First-principles data

Crystal; Symmetry; System; measured; Functional; Remark; Electronic permittivity
zinc-blende SeZn; -; -; electronic permittivity 5.9 (cubic); HSEsol; -; 6.15
bromellite (BeO); -; -; electronic permittivity 2.95 (wurtzite); PBEsol; -; 3.13
BaCoF4; Cmc21; -; -; PBE+U; -; 2.53
barite-type O4SSr; -; -; -; B3LYP; -; 2.56
B4C; Cm; -; -; r²SCAN+D3; -; 6.77
K2Mo2O7; P-1; structure relaxed with r2SCAN+D4; -; r2SCAN; -; 3.19
KVO3; Pbcm; -; -; LDA; -; 3.56
Mg4Nb2O9; P-3c1; -; -; HSEsol; -; 3.66
monazite LaO4P; -; structure from r2SCAN relaxation; -; r²SCAN with independent particles and HSE06's gap; -; 3.03
w-AlN; -; structure from r2SCAN relaxation; electronic permittivity 4.6; PBEsol; on the structure from r²SCAN; 4.56
LiMgVO4; Cmcm; -; -; PBE; -; 3.57
rock-salt AgBr; Fm-3m; -; electronic permittivity 4.6; HSE06+D3; -; 5.03
zinc-blende BeTe; -; structure from r2SCAN relaxation; electronic permittivity 7 (zinc blende, 298 K, infrared reflection); HSE06; on the structure from r²SCAN; 6.78
scheelite-type BaWO4; I41/a; -; -; PBE0; -; 3.12
CaV2O6; C2/m; -; -; HSEsol; -; 3.37
CuSO4; Pnma; on the r2SCAN+D4 structure; -; HSE06; on the structure from r²SCAN+D4; 3.02